First-principles data

iodargyrite (silver iodide), at 1 GPa by PBE0 => theoretical band gap 2.72 eV [measured: AgI (wurtzite, P63mc) at ambient pressure: band gap = 2.8 eV (300 K)]
BNO4 (I-4) by HSE06@PBE => theoretical band gap 9.16 eV
Na2O (Fm-3m), -3% uniaxial strain along [001] by LAK => theoretical band gap 2.82 eV
LaRh2Si2 (I4/mmm), on the lattice of LaCu2Si2 by DFT (r2SCAN) => theoretical band gap 0.00 eV